First-principles data

NbCd2LuO6 [R-3, no. 148] | HSE06 | calculated band-gap energy 4.30 eV